tetragonal PdFeCl₄ (I-4); r²SCAN-L; calculated energy gap between occupied and unoccupied states: 0.000 eV
tetragonal LaBiTe (P4/nmm), Te-site P (P_Te), substitution level 1/8; HSE06 hybrid DFT; calculated energy gap between occupied and unoccupied states: 0.000 eV
trigonal InGaAlAs₃ (P3m1), As-site Se (Se_As) (next to 1 Al and 3 Ga), substitution level 1/12; SOGGA; calculated energy gap between occupied and unoccupied states: 0.000 eV
tetragonal LiLa₂CuO₂S₂ (P-4m2), neutral vacant La site (Va_La), 32-atom host supercell; DSH; calculated energy gap between occupied and unoccupied states: 0.000 eV; net magnetic moment of the simulation cell (spin only): 3 μB; maximum local spin moment: 0.799 μB